Simulation summary

* ordered Mg₀.₈Zn₀.₂O, (100)-oriented film, roughly 9 Å in thickness, a {211} face of the cubic parent, outermost magnesium substituted with tin: LAK ionization energy 5.42 eV
* monoclinic ordered Sn₀.₅Ge₀.₅S (P2₁/m, no. 11), two-dimensional structure, 2L: DFT (LDA) ionization energy 5.03 eV
* Sn2S3Se, sheet: r2SCAN+D3(BJ) ionization energy 6.51 eV
* monoclinic WMoS₃Se (Cm, no. 8), two-dimensional structure, 1-layer: DFT (LDA) (remark: doubtful) ionization energy 6.13 eV
* α-stannous sulfide (Pnma, no. 62), two-dimensional structure, 2L: DFT-r2SCAN ionization energy 4.51 eV; vs observed: SnS (Pnma): ionisation energy = 4.71 eV (single crystal, 300 K, XPS)
* (11-20) α-lithium aluminium oxide surface, thickness t = 4.2 Å: PBE+D3(BJ) ionization energy 5.24 eV
* MoS2, sheet: WC ionization energy 5.98 eV
* (11-20) trigonal MgCd₂O₃ surface (P3m1, no. 156), thickness t = 8.7 Å: DFT-PBE ionization energy 5.49 eV
* (1 1 0) orthorhombic ordered Ge₀.₅Si₀.₅O₂ surface (C222₁, no. 20), thickness t = 10.2 Å: PBE+D3 (remark: doubtful: a label or description may not fit the structure that was computed) ionization energy 8.33 eV
* (0 0 1) tetragonal hafnium germanate surface (I4₁/a, no. 88), thickness t = 10.4 Å: HSE06@PBE ionization energy 8.88 eV
* (0 0 1) orthorhombic ordered Si₀.₅Ge₀.₅ surface (Pmma, no. 51), 11.2-Å-thick slab passivated with hydrogen: DFT-PBEsol ionization energy 4.79 eV
* (11-20) rhombohedral ordered Sc₀.₇₅Al₀.₂₅N surface (R-3m, no. 166), thickness t = 6.2 Å: DFT-r2SCAN ionization energy 3.81 eV
* (0001) β-trisilicon tetranitride surface, thickness t = 4.4 Å: PBE+D3(BJ) ionization energy 6.04 eV
* lead monosulfide, two-dimensional structure: DFT-PBEsol ionization energy 4.31 eV
* (1 1 0) γ-lithium metaborate surface, thickness t = 8.9 Å: DFT-PBE ionization energy 6.51 eV
* (0001) alpha-gallium sesquioxide surface, thickness t = 6.7 Å: DFT-PBEsol ionization energy 7.21 eV
* trigonal platinum disulphide (P-3m1, no. 164), two-dimensional structure, 2L: HSEsol ionization energy 6.05 eV
* (11-20) trigonal ordered In₀.₅Ga₀.₅N surface (P3m1, no. 156), thickness t = 6.7 Å: HSE06@PBE ionization energy 6.17 eV
* ordered As₂Se₂.₅S₀.₅, two-dimensional structure: DFT-HSE06 ionization energy 6.16 eV
* BN, sheet: DFT (LDA) ionization energy 6.13 eV
* InAlAsSb (R3m), (11-20) surface, 8.6 Å film: optB88-vdW ionization energy 5.04 eV
* CdV2O6 (C2/m), (010) surface, 5.4 Å film: DFT-HSE06 ionization energy 8.66 eV
* (11-20) rhombohedral SrZrBi₂ surface (R-3m, no. 166), thickness t = 8.6 Å: optB88-vdW ionization energy 3.89 eV
* (0 1 0) orthorhombic barium diiodide surface (Pnma, no. 62), thickness t = 5.4 Å: HSE06@PBE ionization energy 7.38 eV
* wurtzite MgO (P63mc), (10-10) surface, 5.7 Å film: DFT-PBE ionization energy 5.39 eV; vs observed: MgO (Fm-3m): ionisation energy = 9.1 eV (UPS)
* monoclinic ordered Hf₀.₅Zr₀.₅S₂ (C2/m, no. 12), two-dimensional structure, 4L: HSE06@PBE ionization energy 6.84 eV
* (0 1 0) monoclinic InGaPAs surface (Cm, no. 8), thickness t = 6.2 Å: HSE06@PBE ionization energy 5.71 eV
* (0 0 1) scheelite-type AgO₄I surface, thickness t = 5.8 Å: DFT-r2SCAN ionization energy 7.33 eV
* rhombohedral BiSbSe₃ (R3m, no. 160), two-dimensional structure, 1-layer: DFT (LDA) ionization energy 5.87 eV
* (11-20) rhombohedral LiAgCl₂ surface (R-3m, no. 166), thickness t = 5.6 Å: DFT-PBEsol ionization energy 5.33 eV
* aluminum monophosphide, (110)-oriented film, ≈12 Å thick, P → N substitution at the outermost P sites: DFT-r2SCAN ionization energy 4.94 eV
* (1 1 0) monoclinic cadmium pyrovanadate surface (C2/m, no. 12), thickness t = 11.1 Å: B3LYP ionization energy 8.42 eV